According to r2SCAN ΔSCF, an In atom (neighbours O at 2.12, 2.14, 2.16, 2.17 and 2.17 Å; nearest metal In at 3.02 Å) in amorphous InGaZnO4 (cooled at 270 K/ps) (defect-free, quenched sample 2) (remark: not checked against measurements; a learned potential made the glass) has a core-level In 3d binding-energy shift (relative to its element's mean in the defect-free film) of 0.23 eV.